Task: estimate the RPBE on rescaled r2SCAN geometries result for the Mn_Al-H_i pair in aluminium (Al) (space group Fm-3m) (108-site supercell, pair separation 1.70 Å, 4 common host neighbors, H coordinated by 5 Al) (remark: not checked against measurements; takes r2SCAN's k-mesh correction, which is too large for this functional; the functionals find different magnetic states; may not be converged with the k-mesh).
Answer: pair binding energy (positive when binding is favorable) 0.098 eV